Calculated properties

Within BEEF-vdW, Cs₄PbGe₃Sb₄ (Cm, No. 8) (remark: doubtful: it includes the strain energy of another functional's geometry) is found to have an energy of mixing ΔE_mix (reference states: CsGeSb and CsPbSb, both in space group P63mc) of 13.77 meV/atom.